crystal & case & functional & q$_B$(reacting W, TS) [e] & q$_B$(reacting Hf, TS) [e] & q$_B$(reacting N, TS) [e] \\
\hline
W(110) surface, no adsorbates or surface termination groups & reaction Hf(NMe2)4 → Hf(NMe2)3* + NMe2* (dissociative adsorption), 1.13 nm² cell & r2SCAN+rVV10 & -0.04 & 2.12 & -1.23 \\